First-principles data

* rhombohedral bismuth ferrite (space group R3c), -4.5% biaxial strain in the (0001) plane, other dimensions held: PBE (remark: not the ground state) average nearest-neighbor distance ⟨dNN⟩ 2.018 angstrom, minimum first-shell distance around Bi 2.386 angstrom, first-shell Bi bond distance (max.) 2.407 angstrom